Cl⁻ production by DEA to gas-phase MoOCl(OH) with MoO(OH) as the neutral fragment | PBE0-D3(BJ)//ωB97X-D3(BJ) (remark: not checked against measurements) | 0 K thermochemical threshold energy: 0.78 eV
reaction CoCp2* → Co(cyclo[CCHCHCHCH])(Cp)* + H* on Al/Co-terminated CoAl(110) | optB88-vdW//rev-vdW-DF2 (remark: this method puts whole depositions too far uphill; the program warned about an electronic state) | ΔEr (each adsorbed species calculated separately): -1.78 eV
e + HNSi → Si + NH+ + 2e (dissociative ionization, gas phase), parent molecule: iminosilylene | CCSD(T)//ωB97X-D3(BJ) (remark: not checked against measurements; a ground state's spin is unsure; spin-contaminated) | 0 K thermochemical threshold energy: 19.98 eV
methylated amorphous SiO2 with 2.8 × 10¹⁴ Si-CH3/cm² and 1.4 × 10¹⁴ OH/cm² (SiOCH model), reaction C5H9O2* + H2 → tBuCOOH + H* at a full inhibitor layer of pivalic acid (bound by tBuCOOH + OH* → C5H9O2* + H2O; 0.7 per nm²), cell footprint 1.45 nm² | r²SCAN+rVV10 (remark: one patch of a glass that a learned potential made; the slab may have a lower form) | net Bader charge of the reacting Si atom at the TS: 3.30 e
IrF3 adsorbed on Al/Ir-terminated IrAl(110) | rev-vdW-DF2 (remark: this method missed its lab check) | energy of adsorption (negative = exothermic): -5.39 eV | energy of formation from Ir(s), HF(g) and H2(g): 0.16 eV
freestanding (100)-oriented Hf0.5Zr0.5O2 thin film 6 cation layers thick, cut from the ferroelectric orthorhombic Pca2_1 phase, polar axis c, Hf and Zr in alternate planes, 1×2 cell, bare, doped with 1 La for Hf and 1 interstitial H per 51 Å² cell, dopants in the outermost cation layer at the face with the lower vacuum level before doping | LDA on r²SCAN+rVV10 geometries (remark: not checked against measurements; the doped film is only metastable) | dopant solution energy (H2O and hexagonal La2O3 consumed, monoclinic HfO2 formed): -2.223 eV per La | Δ(ΔE_vac) on doping (higher minus lower vacuum-level face of the undoped film): 0.97 eV
MoSi2 in I4/mmm, substitutional indium impurity at the molybdenum site | LAK + defect scattering theory (remark: not checked against measurements; only the initial slope, as a whole at.% may add far less; may not be converged with the cell's size) | direction-averaged residual resistivity per atomic percent in the dilute limit: 293 μΩ cm per at.%
wurtzite ZnO with Mg on 66.7% of the cation sites, (0001) film at -2% biaxial strain, one quasi-random Mg32Zn16O48 cell, uniform polarization reversal through the layered hexagonal structure | HSE06 on r²SCAN+rVV10 geometries (remark: not checked against measurements) | ΔEsw (switching barrier): 302.8 meV per formula unit